Compound & Space group & Functional & Volume [Å³ per atom] \\
\hline
CoFeTi2Si & Cm & DFT-r2SCAN & 13 \\
FeY4As4O & R-3m & r2SCAN+rVV10 & 21 \\
Fr3KPt2BiSb3 & Pmn21 & r2SCAN+rVV10 & 38 \\
Ca3O2 & P4/nmm & DFT-r2SCAN & 19 \\
MnInSi & P4/nmm & DFT-r2SCAN & 17 \\
Fe3B & P42/n & DFT-r2SCAN & 10 \\
Tm2GeTe4 & P1 & r2SCAN+rVV10 & 31 \\
BF6P & P21 & r2SCAN+rVV10 & 15 \\